DFT results

Within r²SCAN, CaAgMnF6 [C2/c, #15] is found to have a magnetic moment of 0.45 μB/atom.
Experimentally, Co (Im-3m) has a saturation moment per atom of 1.41 μB (bcc). Within rSCAN, bcc Co is found to have a magnetic moment of 1.97 μB/atom.
A sheet of CoCl2 (+2.4% biaxial strain in its plane) was studied in GGA-PBE, where its magnetic moment equals 1.00 μB/atom.
LaVO3 [R-3c] was studied in r²SCAN, where its magnetic moment equals 0.40 μB/atom.
Mo3CrN4 [C2/m] (at 5 GPa) was studied in HSEsol, where its magnetic moment equals 0.00 μB/atom.
Within r²SCAN, CuAuO2 [R-3m, #166] is found to have a magnetic moment of 0.42 μB/atom.
VSn2S3Se3 [P3m1, #156] (biaxial ε_∥ = -3%, (0001) plane) was studied in DFT-LDA, where its magnetic moment equals 0.10 μB/atom.
NdSH [P4/nmm, #129] was studied in LDA (VWN), where its magnetic moment equals 1.01 μB/atom.
Within GGA-PBEsol, AuFe [R-3m, #166] (lattice fixed to that of NiFe) is found to have a magnetic moment of 1.10 μB/atom.
La4MnFe3O12 [P-1] was studied in PBE+U, where its magnetic moment equals 0.05 μB/atom.
Within GGA-PBE, PbFeO3 [Pm-3m, #221] is found to have a magnetic moment of 0.69 μB/atom.
Within PBE+U, Gd2Hf2O7 [Fd-3m, #227] is found to have a magnetic moment of 1.27 μB/atom.
MoCo2 [Fd-3m, #227] was studied in r²SCAN, where its magnetic moment equals 1.36 μB/atom.
Within AM05, Ti2NbVS8 [Pmmm, #47] ([010]–[100] shear strain: +4.5%) is found to have a magnetic moment of 0.00 μB/atom.
MnZrO3 [R3c, #161] was studied in r²SCAN, where its magnetic moment equals 0.00 μB/atom.
tetragonal CuMnAs [P4/nmm] (-3% biaxial strain in the (001) plane) was studied in GGA-PBE, where its magnetic moment equals 0.00 μB/atom.
CdMn2ZnSe4 [Pm] was studied in GGA-PBEsol (remark: not the ground state), where its magnetic moment equals 1.25 μB/atom.
Within AM05, Co3Pd2Ge2Si3 [Cmmm, #65] (lattice fixed to that of Ru3Pd2Ge2Si3) is found to have a magnetic moment of 0.15 μB/atom.
tau-MnAl [P4/mmm] was studied in DFT-LDA, where its magnetic moment equals 1.15 μB/atom.
Within GGA-PBEsol, Li4RuIrO6 [C2, #5] is found to have a magnetic moment of 0.25 μB/atom.
La2NiGeO6 [R-3, #148] was studied in r²SCAN, where its magnetic moment equals 0.00 μB/atom.
V4Tl3O8 [Pmmn, #59] was studied in r²SCAN, where its magnetic moment equals 0.40 μB/atom.
Within GGA-PBE, CoNiC2O6 [R-3, #148] (biaxial ε_∥ = -1.6%, (10-10) plane) is found to have a magnetic moment of 0.10 μB/atom.
Measurements on Fe (Im-3m) find a saturation moment per atom of 2.217 μB. Within r²SCAN, Fe [Im-3m, #229] is found to have a magnetic moment of 2.42 μB/atom.